First-principles data

Calculations on the (100) surface of Tl2CdGeS4 in I-42m (7.7 Å film) with MGGAC yield an EA of 4.74 eV. Calculations on the (110) face of Pb<sub>4</sub>SSe<sub>2</sub>Te in P4/mmm, No. 123 (6.2 Å film) with HISS+SOC yield an EA of 3.39 eV.